rev-vdW-DF2 predicts that SiH$_2$F$_2$ adsorbed on the Si-terminated HfSi(210) surface (b < c < a) (remark: some starts fell apart, so it may be short-lived) has a minimum adsorbate–surface Si–Hf distance of 2.77 Å, a minimum adsorbate–surface H–Hf distance of 1.97 Å, a maximum F-Si bond length within the adsorbate of 1.62 Å and a maximum Si-H bond length within the adsorbate of 1.64 Å.